## oxygen vacancy near the a-HfO$_{2}$/a-In$_{3}$GaZn$_{2}$O$_{8}$ interface, 1.6 Å into the amorphous In3GaZn2O8 from interface 2, at a site bonded to 1 Hf + 2 In + 1 Zn, Fermi level at the VBM of amorphous In3GaZn2O8, against O2 molecules
HISS results
remark: one site in one model; includes a wider rearrangement of the stack; a lower structure may be missing; not checked against measurements
formation energy (charge +2): -2.59 eV

## a free-standing (011) film of 8 cation layers cut from monoclinic (P21/c) Hf0.5Zr0.5O2, Hf and Zr in alternate planes, with 2 H2O taken up on each face per 38 Å² cell
r2SCAN on r2SCAN+rVV10 geometries results
remark: the same calculation in r2SCAN+rVV10 missed its lab check
surface energy (mean of both faces, relative to the crystal and free H2O at 0 K): 0.15 J/m²
energy change from the bare film (per H2O taken up, negative if favorable): -1.779 eV

## Ce-doped polar orthorhombic HfO$_{2}$ (Pca2₁) with Ce on 6.25% of cation sites, (111) film at -3% biaxial strain, one quasi-random Hf30Ce2O64 cell, uniform polarization reversal with oxygen crossing the cation planes, through Pbcm
DFT (r2SCAN) results
remark: not checked against measurements
switching barrier: 148.0 meV per formula unit
energy of the reversed state relative to the start, with the dopants left in place: 9.3 meV per formula unit
spontaneous polarization (half the charge switched along c): 68.5 μC/cm²

## N adlayer on the mixed Co/Si-terminated CoSi(100) surface, 1.17 nm² cell
r2SCAN+rVV10//rev-vdW-DF2 results
remark: not checked against measurements; the surface itself rearranges; at best metastable in rev-vdW-DF2; lies above a mixture of thinner and denser layers in rev-vdW-DF2; the energy of spin polarization is rev-vdW-DF2's; may be far too high, as forms that rebuild the surface were set aside; the slab's lower magnetic state isn't used
mean formation energy per adsorbate (10.2 per nm², against N2(g)): 0.04 eV
mean formation energy per adsorbate (11.9 per nm², against N2(g)): 0.01 eV

## isolated slab with 6 metal-atom layers built from bulk ferroelectric Pca21 HfO$_{2}$ in the (011) orientation, polar axis c, bare
r2SCAN+rVV10 results
remark: not checked against measurements; it may have no barrier to the lower form; only metastable
mean cation Bader charge in cation layer 1 (counted from the polarization's positive face): 2.56 e
mean cation Bader charge in cation layer 2 (counted from the polarization's positive face): 2.64 e
mean cation Bader charge in cation layer 3 (counted from the polarization's positive face): 2.65 e
mean cation Bader charge in cation layer 4 (counted from the polarization's positive face): 2.66 e
mean cation Bader charge in cation layer 5 (counted from the polarization's positive face): 2.64 e
mean cation Bader charge in cation layer 6 (counted from the polarization's positive face): 2.61 e

## oxygen-deficient ferroelectric o-phase HfO$_{2}$ (Pca2_1), uncompensated, O-site vacancy fraction 3.12%, (001) film at 0% biaxial strain, Hf32O62 cell, uniform polarization reversal through the tetragonal structure
r2SCAN+rVV10 results
mean travel of the anions relative to the cations: 0.603 Å
effective charge of an anion over its travel: -1.94 e

## Cu2O(100) with 5.6 bridging OH per nm² (a model of copper's native oxide), full inhibitor layer of ethanol (bound by EtOH + OH* → C2H5O* + H2O), 1.43 nm² cell, 5.6 molecules per nm²
r2SCAN+rVV10 results
diameter of the widest opening once the most weakly held molecule is removed: 3.1 Å
fraction of the surface covered by the molecules' van der Waals spheres: 0.93
diameter of the widest opening: 0.6 Å
mean height of the molecules' top atoms above the surface: 2.8 Å

## hydroxylated wurtzite ZnO(0001), with 5.6 bridging OH per nm², band of the symmetric C-H stretch of CH3 bonded to Si (3 modes per cell) at the reacting site after the step O-H* + SiMe3(NMe2) → O-SiMe3* + HNMe2, 1.1 nm² cell
r2SCAN+rVV10 results
remark: such values missed their lab check in r2SCAN+rVV10; the slab has an unscreened polarization field; the product may have lower forms
harmonic wavenumber of the band's lowest mode: 2982 cm-1
harmonic wavenumber of the band's highest mode: 3004 cm-1

## amorphous Ga2O3, Ga atom (neighbours O at 1.86, 1.88, 1.88 and 1.90 Å; nearest metal Ga at 2.89 Å; 4.12 Å from the defect) at an O vacancy holding one H (charge 0; as H on metal; the missing O was bonded to 2 Ga; nearest metals Ga at 1.2 Å, Ga at 2.2 Å, Ga at 3.2 Å, Ga at 3.5 Å and Ga at 3.5 Å)
LAK on r2SCAN geometries results
remark: not checked against measurements; a learned potential made the glass; the isotropic part lacks core polarization; this form is never the stable one in HSE06
isotropic ⁶⁹Ga hyperfine coupling: 89.0 MHz
principal ⁶⁹Ga hyperfine value (smallest in size): 86.0 MHz
principal ⁶⁹Ga hyperfine value (middle in size): 86.0 MHz
principal ⁶⁹Ga hyperfine value (largest in size): 95.0 MHz

## aqueous SiH(SiH$_{3}$)(OH)-SiH$_{3}$ + H2O reaction assisted by H$_{3}$PO$_{4}$ (Si–Si cleavage in a cluster model of silicon), 3 further explicit waters, etchant at 1 mol/L, an alternative to the lowest path found, direct path with no adduct
DLPNO-CCSD(T)/CBS//B3LYP-D4 plus ωB97M-V/SMD solvation results
remark: this method missed its lab check
Gibbs energy barrier at 25 °C (largest rise from the reactants or any minimum reached first): 129.3 kJ/mol

## gaseous (SiMe2O)3, name: hexamethylcyclotrisiloxane
binary-encounter-Bethe (BEB) theory on Hartree-Fock orbitals with an ωB97M-V threshold results
remark: not checked against measurements
total electron-impact ionization cross section at 70 eV: 28.3 Å²
total electron-impact ionization cross section at 100 eV: 27.9 Å²
total electron-impact ionization cross section at 200 eV: 22.4 Å²
total electron-impact ionization cross section at 500 eV: 13.3 Å²
total electron-impact ionization cross section at 1000 eV: 8.07 Å²

## clean silver (111) surface, ordered monolayer of the phosphonic acid C18H39O3P (R-PO(OH)2 → RPO3H* + ½ H2, R = octadecyl), 3.47 molecules per nm², 1 per cell
rev-vdW-DF2 results
remark: this kind of calculation missed its lab check; such tilts were far too large
tilt of the tails from the surface normal: 52 degrees